(101) surface of α-cristobalite SiO$_{2}$ with 4.9 fluorine atoms per square nanometer, etch step (*O)3SiF + H(g) → (*O)2SiHF + *O• (H• breaking the Si-O back bond, from the Si side), A$_{cell}$ = 1.63 nm² | HSE06-D3(BJ)//r2SCAN+rVV10 with a CCSD(T) cluster correction (remark: this method missed its lab check on barriers; a lower path may exist; semilocal DFT tends to lower or remove radicals' barriers; the saddle may be that of another motion) | activation barrier (from the adsorbed state): 2.05 eV | overall barrier (largest rise from any state to a later one): 2.05 eV